- SrPd6Ga4 (P-6m2, no. 187): DFT (r2SCAN) Pd–Ga nearest-neighbor distance 2.52 Å, Sr–Pd nearest-neighbor distance 3.23 Å
- Ba4RhAuCl2 (P2/m, no. 10): r2SCAN+rVV10 Ba–Rh nearest-neighbor distance 3.04 Å, Ba–Au nearest-neighbor distance 3.20 Å, Ba–Cl nearest-neighbor distance 3.29 Å
- Sr3In2Sn9 (Immm, no. 71): DFT (r2SCAN) d_NN(Sn–Sn) 3.01 Å, In–Sn nearest-neighbor distance 3.02 Å, Sr–In nearest-neighbor distance 3.40 Å, Sr–Sn nearest-neighbor distance 3.66 Å
- K2GaF5 (C2/m, no. 12): DFT (r2SCAN) Ga–F nearest-neighbor distance 1.86 Å, K–F nearest-neighbor distance 2.62 Å
- BaSr6Bi3Fe3O16 (I4mm, no. 107): r2SCAN+U Fe–O nearest-neighbor distance 1.91 Å, Bi–O nearest-neighbor distance 2.00 Å, Sr–O nearest-neighbor distance 2.49 Å, Ba–O nearest-neighbor distance 2.62 Å
- Ta6Mn5Ru (Immm, no. 71): DFT (r2SCAN) Ta–Mn nearest-neighbor distance 2.62 Å, Ta–Ru nearest-neighbor distance 2.68 Å
- LaYMn2Si2 (P4mm, no. 99): DFT (r2SCAN) Mn–Si nearest-neighbor distance 2.55 Å, Y–Si nearest-neighbor distance 3.04 Å, La–Si nearest-neighbor distance 3.09 Å
- Cs2KAsO4 (P2_1/m, no. 11): DFT (r2SCAN) As–O nearest-neighbor distance 1.69 Å, K–O nearest-neighbor distance 2.57 Å, Cs–O nearest-neighbor distance 2.94 Å
- K2CoP4O12 (Cc, no. 9): r2SCAN+U P–O nearest-neighbor distance 1.47 Å, Co–O nearest-neighbor distance 2.05 Å, K–O nearest-neighbor distance 2.62 Å
- Ti5AgAl4 (P4/mmm, no. 123): DFT (r2SCAN) d_NN(Ag–Ag) 2.82 Å, d_NN(Al–Al) 2.82 Å, d_NN(Ti–Ti) 2.82 Å
- KMo3S3 (P6_3/m, no. 176): DFT (r2SCAN) Mo–S nearest-neighbor distance 2.49 Å, K–S nearest-neighbor distance 3.42 Å
- Sr3BiV3O12 (C2/m, no. 12): DFT (r2SCAN) V–O nearest-neighbor distance 1.64 Å, Sr–O nearest-neighbor distance 2.36 Å, Bi–O nearest-neighbor distance 2.40 Å
- C7H8MnO7 (P3_221, no. 154): r2SCAN+rVV10 H–O nearest-neighbor distance 0.96 Å, H–C nearest-neighbor distance 1.09 Å, C–O nearest-neighbor distance 1.27 Å, d_NN(C–C) 1.39 Å, Mn–O nearest-neighbor distance 2.05 Å
- Sr4AgZn2 (I4/mmm): DFT (r2SCAN) Sr–Ag nearest-neighbor distance 3.38 Å, Sr–Zn nearest-neighbor distance 3.38 Å
- MnHfV2O6 (P1, no. 1): r2SCAN+U V–O nearest-neighbor distance 1.95 Å, Hf–O nearest-neighbor distance 2.02 Å, Mn–O nearest-neighbor distance 2.09 Å
- Cs2PtF6 (P-3m1, no. 164): DFT (r2SCAN) Pt–F nearest-neighbor distance 1.95 Å, Cs–F nearest-neighbor distance 3.15 Å
- Lu2Au2In (P4/mbm, no. 127): DFT (r2SCAN) d_NN(Au–Au) 2.88 Å, Lu–Au nearest-neighbor distance 2.88 Å, Au–In nearest-neighbor distance 3.07 Å
- C10H11N3O (Cc, no. 9): r2SCAN+rVV10 H–N nearest-neighbor distance 1.04 Å, C–H nearest-neighbor distance 1.08 Å, C–O nearest-neighbor distance 1.23 Å, C–N nearest-neighbor distance 1.29 Å, d_NN(C–C) 1.35 Å
- Sm3Cu2CmO8 (P4mm): DFT (r2SCAN) Cu–O nearest-neighbor distance 1.95 Å, Sm–O nearest-neighbor distance 2.29 Å, shortest Cm–O bond length 2.31 Å
- SrNi2B2 (Cmcm): DFT (r2SCAN) d_NN(B–B) 1.73 Å, Ni–B nearest-neighbor distance 2.00 Å, Sr–B nearest-neighbor distance 2.87 Å
- ordered Cs0.5K0.5TlF2 (P2/m, no. 10): DFT (r2SCAN) K–F nearest-neighbor distance 2.75 Å, Tl–F nearest-neighbor distance 2.75 Å, Cs–F nearest-neighbor distance 2.88 Å
- NiPt3 (Pmmn, no. 59): DFT (r2SCAN) d_NN(Pt–Pt) 2.65 Å, Ni–Pt nearest-neighbor distance 2.68 Å
- La3ScSi2 (Immm): DFT (r2SCAN) Sc–Si nearest-neighbor distance 3.01 Å, La–Si nearest-neighbor distance 3.13 Å
- La7Rh4Pt (Cm, no. 8): DFT (r2SCAN) La–Rh nearest-neighbor distance 2.84 Å, La–Pt nearest-neighbor distance 2.93 Å